{"compound": "FrCaPS4", "space_group": "P2_1/m, no. 11", "method": "r2SCAN+SOC", "r2SCAN gap with the coupling [eV]": 3.01}